DFT results

amorphous SiO$_2$ with 4.1 OH/nm², reaction nPrCOOH → C4H7O2* + H* (by O-H scission, opening one of the surface's Si-O bonds; nPrCOOH = butanoic acid), 1.45 nm² supercell, gas pressure 10 Pa by transition-state theory on r²SCAN+rVV10 (remark: this method missed its lab check on sticking probabilities; one patch of a glass that a learned potential made; the product can fall back, so it assumes a further step that takes 1 s; the slab has a lower form; with estimated vibrations) => log10 of net reaction events per site per second at 150 °C, disregarding competing reactions -5.3, log10 of net reaction events per site per second at 250 °C, disregarding competing reactions -6.6, log10 of net reaction events per site per second at 350 °C, disregarding competing reactions -7.9, log10 of net reaction events per site per second at 450 °C, disregarding competing reactions -8.9